We ran r2SCAN meta-GGA on CaCuO2 (space group P4/mmm) and found that its volume per atom is 11.6 A^3/atom.